Calculated properties

Crystal  Symmetry  Theory  D(E) averaged from about 0.4 eV below to about 0.4 eV above E_F [states/eV per atom]
V7Cr  P-4m2, #115  LDA (VWN)  1.353